At the LAK on r²SCAN geometries level, an O atom (bonded to 1 In, 1 Ga and 2 Zn at 1.89 to 2.17 Å) in a-InGaZnO4 obtained at a quenching rate of 3 K ps⁻¹ (defect-free quenched configuration #5) (remark: such values missed their lab check; a learned potential made the glass) shows a quadrupole coupling C_Q of ¹⁷O of -2.52 MHz.